Calculated properties

DFT (LDA) predicts that rutile TiO2 with 1 Sc for Ti and 1 Sb for Ti in 8 formula units (lowest arrangement found, stress-free, space group C2/m, the ideal rutile cell's axes a ≤ b, single domain at 0 K and fixed strain) (remark: the same calculation in r2SCAN+rVV10 missed its lab check; undoped rutile TiO2 comes out much too soft) has a minimum principal static relative permittivity of 56.3, an intermediate principal value of the static permittivity tensor of 91.4 and a maximum static dielectric eigenvalue ε_max of 163.
r²SCAN+rVV10 with PBEsol's Born charges and ε∞ predicts that anatase TiO2 with 2 In for Ti and 1 W for Ti in 8 formula units (lowest arrangement found, stress-free, space group P1, the ideal anatase cell's axes a ≤ b, single domain at 0 K and fixed strain) (remark: this method missed its lab check; the cell is polar, so this may be a frozen ferroelectric's response) has a minimum principal static relative permittivity of 18.5, an intermediate principal value of the static permittivity tensor of 43.8 and a maximum static dielectric eigenvalue ε_max of 88.2.
DFT-PBEsol gives TiO2 in the anatase structure with Ti-site substitution of 4 Hf per 8 f.u. (stress-free P21 structure, one SQS configuration, indexed on the ideal anatase cell with a ≤ b, 0 K single-domain value at constant strain) (remark: the same calculation in r2SCAN+rVV10 missed its lab check; the cell is polar, so this may be a frozen ferroelectric's response) a minimum principal static relative permittivity of 17.4, an intermediate principal value of the static permittivity tensor of 39.0 and a maximum static dielectric eigenvalue ε_max of 65.3.
DFT-PBEsol predicts that LaAlO3 perovskite (coherent (111) film at 0% biaxial strain, one C2/c domain, pseudocubic axes a, b, c from shortest to longest, 0 K, strain held constant) (remark: not checked against measurements) has a minimum principal static relative permittivity of 25.0, an intermediate principal value of the static permittivity tensor of 26.3 and a maximum static dielectric eigenvalue ε_max of 29.3.
r²SCAN+rVV10 with PBEsol's Born charges and ε∞ gives rutile-structured TiO2 ((111) epilayer, in-plane biaxial strain -0.5%, space group C2/m, rutile prototype axes a ≤ b, monodomain, strain clamped, T = 0 K) (remark: this method missed its lab check; functionals disagree over twofold along one direction; undoped rutile TiO2 comes out much too soft) a minimum principal static relative permittivity of 190, an intermediate principal value of the static permittivity tensor of 252 and a maximum static dielectric eigenvalue ε_max of 369.
DFT-PBEsol gives LaLuO3 perovskite ((001) thin film at a biaxial misfit strain of 0%, Pnma symmetry, a ≤ b in pseudocubic notation, single-domain state at 0 K, mechanically clamped) (remark: not checked against measurements) a minimum principal static relative permittivity of 26.6, an intermediate principal value of the static permittivity tensor of 30.2 and a maximum static dielectric eigenvalue ε_max of 36.0.
r²SCAN+rVV10 with PBEsol's Born charges and ε∞ predicts that a (111)-stacked superlattice of perovskite-structured SrTiO3 and BaTiO3 (2 and 2 cation planes in turn, stress-free, space group Cm, pseudocubic axes a ≤ b ≤ c, single domain at 0 K and fixed strain) (remark: this method missed its lab check; the cell is polar, so this may be a frozen ferroelectric's response; omits the quantum motion that keeps real SrTiO3 non-polar) has a minimum principal static relative permittivity of 59.0, an intermediate principal value of the static permittivity tensor of 117 and a maximum static dielectric eigenvalue ε_max of 144.
r²SCAN+rVV10 with PBEsol's Born charges and ε∞ gives perovskite-phase BaTiO3 with 2 tantalum substituted for titanium and 1 barium vacancy for every 8 formula units (most stable arrangement identified, unstressed, Cm (No. 8), pseudo-cubic frame a ≤ b ≤ c, mechanically clamped monodomain at 0 K) (remark: this method missed its lab check; the cell is polar, so this may be a frozen ferroelectric's response) a minimum principal static relative permittivity of 54.0, an intermediate principal value of the static permittivity tensor of 108 and a maximum static dielectric eigenvalue ε_max of 114.